DFT results

compound; system; theory; remark; C_Q(¹⁷O) [MHz]
amorphous In-Ga-Zn-O (In:Ga:Zn = 2:2:1); "O atom (bonded to 1 In, 1 Ga and 1 Zn; 3.87 Å from the defect) at interstitial H (charge +1; as a hydroxyl; nearest metals Zn at 2.4 Å, Zn at 2.4 Å, In at 2.7 Å, In at 3.4 Å and Ga at 3.5 Å)"; HSE06 on r²SCAN geometries; "such values missed their lab check; a learned potential made the glass"; 6.02